Computed values

amorphous InGaZnO4 of low density (4.75 g/cm³), O atom (bonded to 2 In and 1 Ga at 1.82 to 2.14 Å), defect-free, quenched sample 7 by HSE06 on r2SCAN geometries (remark: such values missed their lab check; a learned potential made the glass) -> quadrupole coupling C_Q of ¹⁷O 4.50 MHz
SnH₂(OH) + H⁻ channel of DEA to gaseous SnH₃(OH) by r2SCAN-D4//ωB97X-D3(BJ) (remark: not checked against measurements) -> thermochemical threshold energy at 0 K 2.32 eV
Re₃N (P-6m2, no. 187), r2SCAN-relaxed structure by r2SCAN + spin-orbit coupling -> product ρλ of resistivity and mean free path (constant mean free path, along a) 10.4 ×10⁻¹⁶ Ω m², product ρλ of resistivity and mean free path (constant mean free path, along c) 6.39 ×10⁻¹⁶ Ω m², product ρλ of resistivity and mean free path (constant mean free path, from the conductivity's mean over directions) 8.62 ×10⁻¹⁶ Ω m²
clean (110) surface of RuAl, surface Ru atom (bonded to 6 Al and 4 Ru, and to C and O of the adsorbate; 0.1 Å above the adsorbate-free surface's top heavy atom) beside intact adsorbed HCHO, coverage = 1.00/nm2 by r2SCAN on r2SCAN+rVV10 geometries -> Bader charge of Ru (ground state) -1.22 e, Bader charge of Ru (with the core hole, counting its charge) -1.16 e
gas-phase dissociative ionization e⁻ + Hf(SiMe3)(OMe)3 → Hf(SiMe3)(OMe)2⁺ + OCH3 + 2 e⁻ by B2GP-PLYP-D3(BJ)//ωB97X-D3(BJ) (remark: not checked against measurements) -> thermochemical threshold energy at 0 K 11.14 eV
ordered In₀.₁₂₅Al₀.₈₇₅N (Cm, no. 8), interstitial P, ordered phase of the alloy by HSE06 (remark: the guest may have taken a host atom's site) -> distance from the P atom to its nearest neighbour, N (charge +5) 1.66 Å
zinc blende Ge₀.₅Si₀.₅ (F-43m, no. 216), Fe dopant on a Ge site, ordered model, charge q = 0, n_def = 1×10²⁰ cm⁻³ by PBEsol (partly with r2SCAN force constants) + T-matrix and Boltzmann transport (remark: the same calculation in r2SCAN missed its lab check; from a small supercell, whose images affect the defect strongly; the real, disordered material conducts heat much less well) -> mean phonon-defect scattering rate (0.5 THz) 0.021 ns⁻¹, mean phonon-defect scattering rate (1 THz) 0.35 ns⁻¹, mean phonon-defect scattering rate (1.5 THz) 1.8 ns⁻¹, mean phonon-defect scattering rate (2 THz) 7.6 ns⁻¹, mean phonon-defect scattering rate (3 THz) 44 ns⁻¹, mean phonon-defect scattering rate (4 THz) 49 ns⁻¹
a-SiO₂ with a surface OH coverage of 4.1 per nm², reaction O-[C3H9Si]* + Hf(NO3)4 → O-Hf(NO3)3* + [C3H9Si]NO3 at a full inhibitor layer of (dimethylamino)trimethylsilane (bound by SiMe3(NMe2) + H* → SiC3H9* + C2H7N; 2.8 per nm²), less one molecule per cell,, 10 Pa gas pressure, 1.45 nm² cell by transition-state theory on r2SCAN+rVV10 (remark: not checked against measurements; one patch of a glass that a learned potential made; the slab has a lower form; with estimated vibrations) -> log10 of the net rate per site in s⁻¹, ignoring competing reactions (150 °C) -15.6, log10 of the net rate per site in s⁻¹, ignoring competing reactions (250 °C) -13.2, log10 of the net rate per site in s⁻¹, ignoring competing reactions (350 °C) -11.6
clean Co(0001), HfCl4 adsorbed on a full inhibitor layer of ethanol (bound by EtOH → C2H5O* + ½ H2; 5.4 per nm²), 10 Pa gas pressure, 1.47 nm² cell by transition-state theory on rev-vdW-DF2//r2SCAN+rVV10 (remark: not checked against measurements; it binds more strongly between the inhibitors; rates may be too high at low temperature; with estimated vibrations) -> log10 of the equilibrium fractional coverage by the intact molecule, ignoring reactions (250 °C) -10.4
clean (10-10) surface of AlN, etch step *NH2 + *NH → *N + NH3(g) (NH3 forming from NH2 and a neighbouring NH; once the site has reacted with 3 HCl), 0.93 nm² surface cell by transition-state theory on r2SCAN+rVV10 (remark: not checked against measurements; the initial surface may have a lower form; the products lie above the transition state) -> log10 of the rate constant of crossing the barrier in s⁻¹ (25 °C) -37.7, log10 of the rate constant of crossing the barrier in s⁻¹ (250 °C) -15.6, log10 of the rate constant of crossing the barrier in s⁻¹ (600 °C) -3.8
single ruthenium adatom on Cu(111) whose surface layer is a quarter Bi by transition-state theory on PBEsol with r2SCAN+rVV10's prefactor (remark: not checked against measurements; the adatom is metastable, as it's lower once it enters or rearranges the surface; functionals disagree on its spin; the added element's arrangement is assumed; the prefactor is assumed, and may be tenfold off) -> rate per path of exchange with a surface atom (25 °C) 1.6e-05 s⁻¹, rate per path of exchange with a surface atom (100 °C) 0.046 s⁻¹, rate per path of exchange with a surface atom (250 °C) 400 s⁻¹, rate per path of exchange with a surface atom (400 °C) 62000 s⁻¹
N–S pair (neutral atoms, isolated), pair potential normalized to the Coulomb repulsion of the bare nuclei, lowest electronic state obtained by scalar-relativistic r2SCAN (remark: not checked against measurements) -> screening function (0.35 Å apart) 0.171, screening function (0.4 Å apart) 0.138, screening function (0.45 Å apart) 0.114, screening function (0.5 Å apart) 0.0956, screening function (0.6 Å apart) 0.0703, screening function (0.7 Å apart) 0.0511
gaseous MgClBr, name: bromochloromagnesium by ωB97M-V without VV10//ωB97X-D3(BJ) (remark: not checked against measurements) -> mean static electronic polarizability 8.63 Å³
amorphous indium zinc oxide (1:1 In:Zn) with one O replaced by N, O site with Zn–O = 1.97 Å and In–O = 2.17, 2.17, 2.22 Å before defect formation by HSE06 (remark: a learned potential made the glass; not checked against measurements, and a related check on crystals missed; one site in one model) -> reaction energy of filling the O vacancy (negative if favourable) (from ½N2, charge 0 when empty and -1 when filled, Fermi level at the conduction band minimum) 0.92 eV, reaction energy of filling the O vacancy (negative if favourable) (from ½N2, charge +2 when empty and -1 when filled, Fermi level at the conduction band minimum) 1.54 eV
aqueous [Cu(C₂H₇NO)₂(H₂O)₂]²⁺ ion, octahedral, doublet, ligand bound by 2 alcohol OH and 2 amine N, protonated at coordinated alcohol O ×2; ligand, in any protonation state: ethanolamine by B3LYP-D4/C-PCM with 12 explicit outer waters -> mean bond length from Cu to the ligand's amine N 2.010 Å, mean bond length from Cu to the ligand's alcohol OH 2.265 Å, mean bond length from Cu to water 2.232 Å, number of hydrogen bonds donated to the outer waters 9, number of hydrogen bonds accepted from the outer waters 2
antipolar orthorhombic (Pbca) HfO₂ doped with 3.12 cat.% Ba, charge-compensated by oxygen vacancies on 1.56% of the O sites, epitaxially strained to the (111) plane of the polar phase at -3% biaxial strain, in its own lowest-energy orientation, single Hf₃₁BaO₆₃ SQS by r2SCAN (remark: not checked against measurements) -> shortest edge of the pseudocubic cell 4.964 Å, middle edge of the pseudocubic cell 5.048 Å, longest edge of the pseudocubic cell 5.196 Å